Computed values

VASP (PBE, k-mesh) gives 3C-SiC:OV⁰ (back atom: C) a zero-phonon line of 0.9918 eV, a Huang-Rhys factor S of 1.76 and a radiative lifetime of 86.9 ns. Our DFT code (r2SCAN) gives diamond NV⁻ (cap Ge+Ge) a zero-phonon line of 1.612 eV, a Huang-Rhys factor S of 2.19 and a Stark dipole along z of 2.48 D.